DFT results

| crystal | case | functional | remark | r(As-H) [Å] | minimum As–Ga bond length [Å] | longest As–Ga bond [Å] |
|---|---|---|---|---|---|---|
| bare GaAs(110) | surface As atom (bonded to H and 3 Ga; 0.4 Å below the adsorbate-free surface's top heavy atom) beside the adsorbed product of the step MeOH → OMe* + H* (MeOH dissociates at a bond to H), coverage 0.74 per nm² | r2SCAN+rVV10 | the product may have lower forms | 1.51 | 2.43 | 2.57 |